[r2SCAN+SOC] La₂TiP₂N₆ (R3̄m, No. 166): spin splitting ΔE_VB = 0.00 meV, α (VB spin splitting) = 0.00 eV Å, conduction-band spin splitting = 0.00 meV, conduction-band spin-splitting coefficient α = 0.00 eV Å
[r2SCAN] Ti6Al2O (P-3m1) (remark: metallic, and in good metals electrons carry most of the heat): K/μ = 3.27, longitudinal sound velocity = 6.69 km/s, v_t = 3.12 km/s, mean acoustic wave velocity = 3.51 km/s, Debye temperature θ_D = 424 K, glass limit of κ_lat = 1.2 W/(m·K)
[r2SCAN] Sr₂NbN₃ (Cmc2₁, No. 36): V_zz at the Sr nucleus = 1.61 ×10²¹ V/m², asymmetry parameter of the electric field gradient at Sr = 0.94, absolute value of the nuclear quadrupole coupling constant of strontium = 11.9 MHz, highest pure quadrupole resonance frequency of strontium = 1.83 MHz, V_zz at the Nb nucleus = 8.25 ×10²¹ V/m², asymmetry parameter of the electric field gradient at Nb = 0.35
[r2SCAN+rVV10] AuBrF₂ (Pnna, No. 52): heat of formation = -0.87 eV/atom
[r2SCAN] Co₃Ni₃Pt (P6₃/m, No. 176): absolute value of the nuclear quadrupole coupling constant of nickel = 5.18 MHz, highest pure quadrupole resonance frequency of nickel = 2.61 MHz
[r2SCAN] LaNi₅Ge₃ (Cmcm, No. 63): bare conduction-electron plasma energy E_p = 2.60 eV, lowest principal unscreened plasma frequency = 2.37 eV, lowest plasmon energy = 15.80 eV, −ε′/ε″ (633 nm) = 0.20, solar absorptance α_s (opaque) = 43 %, light transmittance τ_v of a 10 nm layer = 30 %
[HSE06] NiGeAsO6 (P-31c): calculated bandgap = 0.00 eV
[r2SCAN+rVV10] KScIn2Br6 (R-3): electron density-of-states effective mass = 6.7 m₀, 300 K effective density of conduction-band states N_C = 4.4e+20 per cm³, energy separation between the two lowest conduction bands = 0.00 eV, hole effective mass = 3.2 m₀, hole DOS effective mass = 3.4 m₀, VB effective density of states at 300 K = 1.6e+20 per cm³
[r2SCAN] Rb₂GdGaSi₄O₁₂ (C2/c, No. 15): electron density-of-states effective mass = 0.54 m₀, 300 K effective density of conduction-band states N_C = 1e+19 per cm³, energy separation to the next conduction band of the same spin = 0.23 eV, hole effective mass = 16 m₀, hole DOS effective mass = 11 m₀, VB effective density of states at 300 K = 8.7e+20 per cm³
[r2SCAN+rVV10] LiAgSn₂Se₄ (Fmm2, No. 42): density of states at the Fermi energy including spin-orbit interaction = 0.15 per eV per atom
[r2SCAN+U shifted to the HSE06 gap] ZnCoO₃ (P1̄, No. 2): long-wavelength refractive index = 2.76, electronic contribution to the dielectric constant = 7.64, refractive index at 589 nm = 3.14, Δn (long-wavelength limit) = 0.307, birefringence Δn at 589 nm = 0.403, energy at which direct absorption first reaches 1 per micrometre = 2.45 eV
[HSE06] CuMnCl6 (C2/m): calculated minimum direct band gap = 1.79 eV
[r2SCAN+rVV10] Tl2ReBr4Cl2 (C2/m): effective electron mass in the b direction = 0.93 m₀, electron mass 7° off the c-axis = 1.2 m₀, m_e* at 7° from the (100) plane normal = 3.7 m₀
[r2SCAN+rVV10] ordered AlSBr₀.₅Cl₀.₅ (Cm, No. 8): effective electron mass in the b direction = 0.20 m₀, electron mass 10° off the c-axis = 1.9 m₀, m_e* at 10° from the (100) plane normal = 11 m₀
[r2SCAN+rVV10] C₁₄H₁₄N₄O₄ (P1̄, No. 2): bandgap pressure coefficient α_P = -42.5 meV/GPa, calculated band-gap deformation potential dE_g/d ln V = 0.59 eV, calculated dE_g^dir/d ln V = 0.50 eV, B = 13.8 GPa
[r2SCAN+rVV10] La₅GaTe₈ (I4̄, No. 82): energy above the hull (EAH) = 31 meV atom⁻¹, cohesive energy E_c = 4.84 eV/atom, theoretical density = 6.57 g/cc, E_form (SOC) = -1.675 eV/atom
[r2SCAN] Ca2AgZn2 (C2/c): ε″ (interband, 0.5 eV) = 102, ε″ (interband, 0.75 eV) = 50, ε″ (interband, 1 eV) = 34, ε″ (interband, 1.25 eV) = 27, ε″ (interband, 1.5 eV) = 17, ε″ (interband, 2 eV) = 8.9
[HSE06] LuCmTe₃ (Cmcm, No. 63): calculated bandgap = 0.54 eV
[r2SCAN] Eu₅Re₂O₁₂ (C2/m, No. 12): shortest Re–O distance = 1.87 Å, shortest Eu–O distance = 2.30 Å
[r2SCAN] YPdAl₂ (Cmcm, No. 63): width of the hyperbolic region = 0.00 eV, mean ε2 over 800–2500 nm (interband only, no Drude term) = 27
[r2SCAN] ScAg₄Zn₅ (P4/mmm, No. 123): maximum ρλ over the transport axes = 13.5 ×10⁻¹⁶ Ω m²
[r2SCAN+rVV10] Rb₃AlCl₆ (P2₁/c, No. 14): shortest Al–Cl distance = 2.33 Å, shortest Rb–Cl distance = 3.11 Å
[r2SCAN+rVV10] Ba₂PtBi₅ (I4mm, No. 107): shortest Pt–Bi distance = 2.74 Å, shortest Ba–Bi distance = 3.59 Å
[r2SCAN] MnAu2Sn6 (Immm): logarithmic volume derivative of the magnetic moment = 0.81, B = 65.3 GPa
[r2SCAN+U+rVV10] NaTlCuCl₆ (C2, No. 5): mean net atomic charge of Na from Bader analysis = 0.89 e, mean net atomic charge of Tl from Bader analysis = 1.40 e, mean net atomic charge of Cu from Bader analysis = 1.05 e, mean net atomic charge of Cl from Bader analysis = -0.56 e
[r2SCAN] Li₃Y₂BiSe₆ (C2/m, No. 12): mean net atomic charge of Li from Bader analysis = 0.91 e, mean net atomic charge of Y from Bader analysis = 1.97 e, mean net atomic charge of Bi from Bader analysis = 1.20 e, mean net atomic charge of Se from Bader analysis = -1.31 e
[r2SCAN] ScCuAs₂ (P4/nmm, No. 129): number of electrons in occupied 4p states per As atom = 3.8, DOS-weighted average of E − E_F over occupied As 4p states = -3.60 eV
[r2SCAN] Sc₂Ni₃PtGa₂ (P3m1, No. 156): maximum ρλ over the transport axes = 18.0 ×10⁻¹⁶ Ω m²
[r2SCAN+U] LiVO(CO₃) (P2₁/c, No. 14): mean Li Bader volume = 3.1 Å^3, mean V Bader volume = 8.2 Å^3, mean C Bader volume = 3.0 Å^3, mean O Bader volume = 13.1 Å^3
[r2SCAN] CoAsP (P21): hole effective mass at 6° from [101] = 0.37 m₀, hole effective mass along the b axis = 0.83 m₀, hole effective mass at 5° from [101̄] = 1.1 m₀
[r2SCAN] YbAc₂Mg (Fm3̄m, No. 225): number of electrons in occupied 5f states per Ac atom = 0.2, DOS-weighted average of E − E_F over occupied Ac 5f states = -0.85 eV
[HSE06] SrPmAgS₃ (P2₁/m, No. 11) (remark: 4f levels left out): calculated minimum direct band gap = 1.92 eV